First-principles data

r2SCAN shifted to the HSE06 gap run on orthorhombic perovskite CaF3K finished: E_onset (direct absorption, α = 1/μm) = 9.02 eV, calculated offset of the absorption onset above the band gap = 0.05 eV, E_onset (direct absorption, α = 10/μm) = 9.71 eV, optical absorption coefficient for vertical transitions at a wavelength of 589 nm = 0.00 per μm, ideal solar conversion efficiency of a 0.5 micron thick PV cell without phonon-assisted absorption = 0.0 %
HSE06 hybrid DFT run on Ba2BiPaO6 (Fm-3m) finished: calculated band-gap energy = 3.61 eV
r2SCAN+rVV10 run on BaBi3Zn (Pmn21, no. 31) finished: 6p orbital population per Bi atom (occupied states) = 3.8, bismuth 6p band centre (filled states only, Fermi level at zero) = -2.62 eV
r2SCAN meta-GGA run on CoTaZr (Fddd, no. 70) finished: unscreened plasma energy of the conduction electrons = 2.21 eV, lowest bare plasma energy over all polarisations = 2.03 eV, lowest volume plasmon energy Ep = 18.56 eV, plasmonic quality factor −ε1/ε2 at 633 nm = 0.24, solar energy absorption of an opaque layer = 36 %, visible light transmittance of a 10 nm film = 21 %
r2SCAN meta-GGA run on Ba5Ga4Sr (C2/m, no. 12) finished: Sr magnetic moment = 0.04 Bohr magnetons
r2SCAN meta-GGA run on MgCu4 (I4/m) finished: average atomic basin volume of magnesium from Bader analysis = 5.2 Å³, average atomic basin volume of copper from Bader analysis = 14.5 Å³
r2SCAN meta-GGA run on Ca3Cu2Al4 (C2/m) finished: cell volume per atom = 21.9 Å³ per atom
r2SCAN meta-GGA run on OPuSe (P4/nmm, no. 129) finished: cohesive energy = 5.53 eV/atom, mass density = 10.67 g/cc, heat of formation with spin-orbit effects included = -2.685 eV/atom